orthorhombic BaHIO [Pnma], Y_{Ba}, 1-in-8 replacement
functional: SOGGA
remark: doubtful: differences from other cells or methods may come from unequal k-meshes, smearings or other settings
highest spin moment of any atom: 0.359 Bohr magnetons

hexagonal Cl3Pu [P63/m]
functional: LDA+U
highest spin moment of any atom: 4.777 Bohr magnetons